First-principles data

Calculations on the aqueous cleavage of the Si-O bond of SiF3-OAl(OH)3⁻ (a cluster model of a silicate of Al) by water (helped by H3PO4) (3 further explicit waters, etchant at 1 mol/L, associative path) with B3LYP-D4/C-PCM (remark: this method missed its lab check; the vibrations don't confirm a saddle; the metal has fewer neighbors than in many solids, so may react far more easily than its film; the metal may hold too few waters; forms with a further bridge, which can be much lower, were left out) yield a Gibbs energy rise at 25 °C (between the two points that set ωB97M-V's barrier) of 45.0 kJ/mol.

With DFT (r2SCAN), we obtain for the recoil ejection of F from the surface of (110)-oriented tungsten with 14.2 × 10¹⁴ fluorine atoms/cm² added to its bare surface (F recoil perpendicular to and away from the surface, outermost site, 2 F–W surface bonds, cell area 0.85 nm², 0 K) a mean length of its F-W bonds to the surface (before the kick) of 2.09 Å, a Bader charge of the kicked F (before the kick) of -0.63 e and a mean Bader charge of the W bonded to it (before the kick) of 0.63 e.

Calculations on SiCl2* → SiCl* + Cl* on F-precovered, Si-terminated Mo3Si(110) (14.8 F/nm²) (periodic surface cell of 1.35 square nanometres) with harmonic transition-state theory on r2SCAN+rVV10//rev-vdW-DF2 (remark: the same calculation in rev-vdW-DF2 missed its lab check on clean surfaces' barriers; the layer has a lower arrangement that the search missed; the barrier may be too high, as the path starts above the reactants' lowest state; the surface itself rearranges; counts from the reactant's rearranged layer; the top may be too high, as its layer is in a higher form than the reactant's; may include a further rebuilding of the surface; any barrier to entering the layer is left out; only an estimate, as no saddle converged) yield a log10 of the reaction probability per collision from the gas (300 °C, if the layer doesn't block it) of 0.0.

Calculations on an O atom (bonded to 4 Zn; 3.49 Å from the defect) at interstitial H (charge +1; as a hydroxyl; nearest metals Ga at 2.2 Å, Ga at 2.4 Å, Zn at 2.5 Å, Zn at 2.7 Å and Zn at 2.9 Å) in a-Ga-Zn-O (cation ratio Ga:Zn = 1:2) with DFT (r2SCAN) (remark: not checked against measurements; a learned potential made the glass; without the cell's charged background, about 0.2 eV higher per unit of positive charge; with the core hole its sign may differ) yield an initial-state O 1s binding-energy shift (relative to its element's mean in the defect-free film) of 0.16 eV and an initial-state O 1s binding-energy shift (relative to the same atom without the defect) of 0.08 eV.

Calculations on the entrance-channel complex of the gas-phase ScCl2I + HI → ScClI2 + HCl protolysis (2S+1 = 1) with ωB97X-D3(BJ) yield a H-Cl distance (bond that the reaction forms) of 4.17 Å and a H-Cl Mayer bond order (bond that the reaction forms) of 0.00.

Calculations on the gas-phase oxidative addition of PH3 to RhCl(CO)2 to form RhH(PH2)Cl(CO)2 with transition-state theory with Eckart tunneling on PBE0-D3(BJ)//ωB97X-D3(BJ) (remark: the same calculation in ωB97M-V missed its lab check on rates; overstated, as the saddle lies below the reactants; may be far slower at low pressure; the pair may be trapped as a complex) yield a log10 of the rate constant in cm³ molecule⁻¹ s⁻¹ (100 °C, high-pressure limit) of -9.4, a log10 of the rate constant in cm³ molecule⁻¹ s⁻¹ (200 °C, high-pressure limit) of -9.7, a log10 of the rate constant in cm³ molecule⁻¹ s⁻¹ (300 °C, high-pressure limit) of -10.2 and a log10 of the rate constant in cm³ molecule⁻¹ s⁻¹ (400 °C, high-pressure limit) of -10.6.

Calculations on O_i point defect near the interface of a-HfO2 on a-InGaZnO4 (position 0.0 Å into a-HfO2 from interface 1, 2 O nearest neighbours at charge +2, 1 Ga + 1 Hf + 1 Zn nearest neighbours at charge -2) with TASK (remark: one site in one model; shallow levels aren't counted; includes a wider rearrangement of the stack; the defect moves or rebonds away from this site; its depth differs with its charge) yield a stable charge with the Fermi level at the VBM of amorphous InGaZnO4 of 1 e and a stable charge with the Fermi level at the CBM of amorphous InGaZnO4 of -2 e.

With ωB97M-V/SMD//B3LYP-D4 with 12 explicit outer waters, we obtain for [VOF(OH)2(H2O)]- (solvent: water) (trigonal bipyramidal, doublet) a total intrinsic atomic orbital charge on the outer waters of -0.23 e.